Calculated properties

Cr<sub>3</sub>Sr<sub>2</sub>As<sub>2</sub>O<sub>2</sub> (I4/mmm) (ferromagnetic (100) planes stacked antiferromagnetically) was studied in GGA-PBEsol, where its density equals 5.880 g/cm³ and its mean distance to the nearest neighbour equals 2.329 Å.

Ru<sub>2</sub>LaGeSi (I4mm) (under biaxial strain of +0.75% in the (001) plane) was studied in r²SCAN, where its lattice constant a equals 4.298 Å, its lattice constant c equals 10.00 Å, its density equals 7.943 g/cm³, its mean distance to the nearest neighbour equals 2.570 Å, its shortest distance from Ru to its first shell of neighbours equals 2.378 Å and its longest distance from Ru to its first shell of neighbours equals 2.457 Å.

Within GGA-PBEsol, Ag<sub>8</sub>Ge (I4/mmm) (remark: without LO-TO splitting) is found to have a highest zone-center phonon of 152 cm⁻¹.

Within GGA-PBEsol, HfTi3CrC5 (R3m) (-2.25% biaxial strain in the (0001) plane, other dimensions held) is found to have a calculated band gap of 0.00 eV.

GeGaF<sub>5</sub> (C2/c) was studied in HSE, where its calculated smallest direct gap equals 5.644 eV and its median energy of the optical transitions equals 10.56 eV.

Within r²SCAN, SnAgBaNaS<sub>4</sub> (I-4) (remark: without LO-TO splitting) is found to have a highest zone-center phonon of 348 cm⁻¹.

Pd<sub>7</sub>Zr<sub>2</sub> (C2/m) was studied in GGA-PBEsol, where its mean distance from the Pd site to its first shell of neighbours equals 2.787 Å.

Within GGA-PBEsol, RuPbO<sub>3</sub> (Pnma) (pressure: 8 GPa) (remark: doubtful: the cell's symmetry or starting geometry may have kept it from a lower structure) is found to have a lattice constant a of 5.452 Å, a lattice constant b of 7.632 Å, a lattice constant c of 5.578 Å, a shortest distance from Pb to its first shell of neighbours of 2.423 Å and a longest distance from Pb to its first shell of neighbours of 2.483 Å.

Ag3AuHg2O8 (P-1) was studied in GGA-PBEsol, where its hole mass (harmonic mean over directions) equals 2.677 m_e.

AuVTi<sub>2</sub> (P4/mmm) was studied in PBEsol+SOC, where its density of states within about 0.2 eV of the Fermi level equals 1.116 states/eV per atom and its mean Fermi velocity equals 2.857 10⁵ m/s.

PbIn<sub>2</sub> (Fm-3m) was studied in PET-OMat-S (machine-learned potential), where its lowest optical phonon at the zone centre (negative if imaginary) equals 63.16 cm⁻¹.

Within rVV10, alpha-tetrathiafulvalene (C<sub>6</sub>H<sub>4</sub>S<sub>4</sub>) (P2<sub>1</sub>/c) (remark: doubtful) is found to have an electron effective mass of 1.46 electron masses.

Within rVV10, C<sub>26</sub>H<sub>12</sub>Cl<sub>4</sub>GaTe<sub>14</sub> (P2<sub>1</sub>/m) (remark: doubtful: the average over energy may be far from the value at the Fermi level itself, and can even change the other way) is found to have a density of states within about 0.4 eV of the Fermi level of 0.073 states/eV per atom.

TiSn2SSe5 (P3m1) was studied in evGW0@r2SCAN, where its calculated band gap equals 1.19 eV.

Within PET-OMat-S (machine-learned potential), YLa<sub>6</sub>Se<sub>8</sub> (Fm-3m) (remark: without LO-TO splitting) is found to have a highest zone-center phonon of 178 cm⁻¹.

Within B1WC, Zn<sub>4</sub>HgCdO<sub>6</sub> (P3m1) is found to have a calculated band gap of 0.29 eV.

BiBa<sub>2</sub>Br (R-3m) was studied in GGA-PBEsol, where its electron effective mass equals 0.36 electron masses.

Within rigid-ion Morse (force field), zinc(II) oxide (ZnO) (P3m1) (under biaxial strain of +2.4% in the (0001) plane) is found to have an energy relative to the unstrained cell of 8.741 meV/atom and a mean in-plane stress, positive in tension of 4.878 GPa.

Within TM, vanadium(IV) selenide (VSe<sub>2</sub>) (R3m) (pressure: 0.5 GPa) is found to have a density of states within about 0.2 eV of the Fermi level of 0.309 states/eV per atom, a mean Fermi velocity of 1.856 10⁵ m/s, a spin polarisation near the Fermi level of -47.14 % and a largest spin moment on one atom of 0.921 μB.

Within GGA-PBEsol, Ni4Ag3 (I4/mmm) is found to have a magnetic moment of 0.29 μB per atom.

Within optB88-vdW, ZnPd<sub>2</sub>Ag (Fm-3m) (initialized in the I4/mmm phase) is found to have a calculated band gap of 0.00 eV.

SnInAg (R3m) was studied in r²SCAN, where its density of states within about 0.2 eV of the Fermi level equals 0.412 states/eV per atom and its mean Fermi velocity equals 10.80 10⁵ m/s.

Al<sub>2</sub>CoAu<sub>2</sub>MnTi<sub>2</sub> (P-4m2) was studied in N12, where its density of states within about 0.2 eV of the Fermi level equals 0.550 states/eV per atom, its spin polarisation near the Fermi level equals 9.68 % and its largest spin moment on one atom equals 0.695 μB.

Hg<sub>2</sub>SSe (R3m) (R3m ordering, 38% unlike pairs) was studied in r²SCAN, where its volume equals 27.9 Å³ per atom.

Within MACE-MPA-0 (machine-learned potential), Pt<sub>3</sub>Zr<sub>3</sub>Ge<sub>2</sub>Si (P-62m) is found to have a shear modulus (Hill average) of 69.18 GPa, a Young's modulus (Hill average) of 181.9 GPa, an elastic constant C11 of 244.5 GPa, an elastic constant C12 of 119.8 GPa, an elastic constant C13 of 132.8 GPa and an elastic constant C33 of 212.6 GPa.

Within DFT-LDA, CdPb<sub>6</sub>Te<sub>7</sub> (I4/mmm) is found to have a calculated smallest direct gap of 0.853 eV.

Within HSE, AlGa<sub>2</sub>InP<sub>4</sub> (P-42m) is found to have a volume of 21.6 Å³ per atom.

distrontium stannate (Sr<sub>2</sub>SnO<sub>4</sub>) (P2<sub>1</sub>/c) ([010] axis strained uniaxially by -0.8%) was studied in GGA-PBEsol, where its energy relative to the unstrained cell equals 0.443 meV/atom and its uniaxial stress, positive in tension equals -0.931 GPa.

Within B1WC, CuBiBaSe<sub>3</sub> (Cmcm) (using the BaBiCuTe<sub>3</sub> cell parameters) is found to have a calculated smallest direct gap of 1.565 eV.

SnCuPd (P4/nmm) was studied in PBEsol+SOC, where its density of states within about 0.2 eV of the Fermi level equals 0.426 states/eV per atom.

Within PET-OMAD-S (machine-learned potential), Zr<sub>5</sub>HfC<sub>6</sub> (C2/m) (+2.25% biaxial strain in (100), no Poisson relaxation) is found to have an energy relative to the unstrained cell of 21.33 meV/atom and a mean in-plane stress, positive in tension of 11.42 GPa.

Within r2SCAN+D3(BJ), C<sub>2</sub>H<sub>8</sub>N<sub>2</sub> (P2<sub>1</sub>/c) (pressure: 4 GPa) is found to have an electron effective mass of 0.57 electron masses.